Calculated properties

PET-OMat-S (machine-learned potential) gives KSbF6 (space group P42/mcm) (at 2.5 GPa) an average volume per atom of 16.1 Å3/atom.
MACE-MPA-0+D3(BJ) (machine-learned potential) predicts that Ga2AlP2As (space group P3m1) (on the lattice of In2AlP2As) has a bulk modulus B_0 of 36 GPa.
PET-OMat-S (machine-learned potential) gives NbPt2Si3 (space group Pmc21) a bulk modulus B_0 of 164 GPa.
revTPSS gives Sn5Ge7 (space group C2) a ΔH_f of 0.07 eV/atom.
r2SCAN meta-GGA predicts that LiBaCl3 (space group Pm-3m) has a calculated energy gap of 4.79 eV.
r2SCAN meta-GGA gives a two-dimensional crystal of GeSb2S4 a calculated energy gap of 0.31 eV.
WC predicts that Ba3Mn2O8 (space group R-3m) has an electron band mass of 1.63 m0.
DFT-LDA predicts that InScO3 (space group R3c) (remark: without LO-TO splitting) has a top zone-centre optical mode of 645 cm⁻¹.
DFT-LDA gives Rb2LiSbI6 (space group Fm-3m) an electron band mass of 0.32 m0.
PET-OMAD-S (machine-learned potential) predicts that InAl2As2Bi (space group P3m1) has a ΔH_f of -0.15 eV/atom.
DFT (PBEsol) predicts that TcN (space group F-43m) (remark: doubtful: it includes the strain energy of another functional's geometry) has a ΔE relative to the NiAs-type structure of 70.65 meV per atom.
DFT (PBEsol) predicts that ordered Si0.5Sn0.5 (space group P63/mmc) has an average volume per atom of 21.9 Å3/atom.